{"compound": "β-Si3N4(10-10) functionalized with NH2 at 4.5/nm² and NH at 4.5/nm²", "system": "band of the Hf-Cl stretch of Cl bonded to Hf (mixed with the wag of NH2 bonded to Si; the higher in wavenumber of 2 such; 2 modes per cell) at the reacting site after the step N-H* + HfCl4 → N-HfCl3* + HCl, simulation cell of 1.3 nm²", "method": "r2SCAN+rVV10", "remark": "such values missed their lab check in r2SCAN+rVV10; the product may have lower forms; less sure, as it couples to atoms that were held", "ω_harm (lowest mode of the band) [cm-1]": 376, "max. harmonic freq. in the band [cm-1]": 384}
{"compound": "W(110) (clean)", "system": "band of the antisymmetric deformation of CH3 bonded to Si and W (mixed with the umbrella of CH3 bonded to N; the higher in wavenumber of 2 such; 2 modes per cell) at the reacting site after the step SiMe3(NMe2) → SiMe3* + NMe2*, simulation cell of 1.1 nm²", "method": "r2SCAN+rVV10", "remark": "such values missed their lab check in r2SCAN+rVV10; the product may have lower forms", "ω_harm (lowest mode of the band) [cm-1]": 1451, "max. harmonic freq. in the band [cm-1]": 1458}
{"compound": "OH-terminated α-cristobalite SiO2(101) with 4.9 single Si-OH groups per nm²", "system": "band of the symmetric N-C stretch of CH3 bonded to N (mixed with the rock of CH3 bonded to N; 3 modes per cell) at the reacting site after the step B-O-H* + Hf(NMe2)4 → B-O-Hf(NMe2)3* + HNMe2 (earlier: BCl3 binds at O-H and loses Cl as HCl, then H2O replaces the grafted group's Cl with OH, releasing HCl (twice)), simulation cell of 1.6 nm²", "method": "r2SCAN+rVV10", "remark": "such values missed their lab check in r2SCAN+rVV10; the product may have lower forms", "ω_harm (lowest mode of the band) [cm-1]": 964, "max. harmonic freq. in the band [cm-1]": 991}
{"compound": "bare Al(111)", "system": "band of the umbrella of CH3 bonded to Si (2 modes per cell) at the reacting site after the step SiMe3* → SiMe2* + Me* (earlier: SiMe3(NMe2) dissociates at its bond to NMe2), 1.1 nm² cell", "method": "r2SCAN+rVV10", "remark": "such values missed their lab check in r2SCAN+rVV10; the product may have lower forms", "ω_harm (lowest mode of the band) [cm-1]": 1228, "max. harmonic freq. in the band [cm-1]": 1243}